Computed values

## gas-phase oxidative addition of CH₃CH₂I to NiCl₂ to form Ni(C₂H₅)Cl₂I
ωB97X-D3(BJ) results
Hirshfeld charge on the Ni in the first reactant: 0.41 e
C-I distance (reacting bond in the second reactant): 2.13 Å
C-I Mayer bond order (reacting bond in the second reactant): 1.03
Hirshfeld charge on the C at the reaction site in the second reactant: -0.08 e

## InP, complex of a Si-for-In substitution and an O-for-P substitution, charge +2, Cs symmetry, local vibrational mode: the 2nd highest of 7 found about its light atoms, an asymmetric P-Si-P stretch
DFT (r2SCAN) results
remark: the defect has a further local mode, which wasn't calculated
isotope shift of the harmonic wavenumber (¹⁸O in place of ¹⁶O at the defect's O): -0.6 cm-1
isotope shift of the harmonic wavenumber (³⁰Si in place of ²⁸Si at the defect's Si): -8.7 cm-1